First-principles data

| compound | case | functional | remark | Fermi level above the monoclinic HfO$_{2}$ VBM at which charge states -1 and -2 have equal formation energy [eV] |
|---|---|---|---|---|
| an O vacancy near the interface of monoclinic HfO2(001) on amorphous SiO2 | 5.9 Å into the monoclinic HfO2 from interface 1 | r²SCAN | one site in one model; one charge is only metastable; the same calculation in HSE06 missed its lab check | 4.73 |